When Mn₃FeAl₄ (space group P4/mmm, no. 123) (-1.5% uniaxial strain along [001]) is calculated with DFT (r2SCAN), the magnetization M is 0.96 Bohr magnetons per atom.
We ran MS-PBEl on CoAu₂Ni₂ (space group I4mm, no. 107) and found that its magnetization M is 0.61 Bohr magnetons per atom.